| crystal | space group | theory | total magnetic moment per atom [Bohr magnetons per atom] |
|---|---|---|---|
| orthorhombic WCrB | Pnma | DFT (r2SCAN) | 0.00 |